Mg4P6N12Te in P63mc | r2SCAN | calculated density: 2.95 g/cm³ | ΔE vs. competing phases: 182 meV atom⁻¹ | energy of cohesion: 4.56 eV atom⁻¹
ZrNb3Ge2 in I4mm | PBEsol | net magnetic moment μ: 0.00 μB/atom
K2Sn2O3 in R32 | r²SCAN+rVV10 | ΔE<sub>f</sub>: -1.63 eV atom⁻¹
Na2PdS2 in Cmc21 | r2SCAN | ΔE<sub>f</sub>: -1.01 eV atom⁻¹
hexagonal TlPb in P6<sub>3</sub>/mmc | r2SCAN | net magnetic moment μ: 0.00 μB/atom
triclinic Li<sub>11</sub>Nb<sub>12</sub>O<sub>36</sub> in P1, (114)-oriented surface | r2SCAN (remark: perhaps lowered by a distortion) | E<sub>surf</sub>: 0.83 J m⁻²
hexagonal KNbO<sub>2</sub> in P6<sub>3</sub>/mmc | r²SCAN+rVV10 | ΔE<sub>f</sub>: -2.41 eV atom⁻¹
chalcopyrite CuBTe<sub>2</sub> | r²SCAN+rVV10 | net magnetic moment μ: 0.00 μB/atom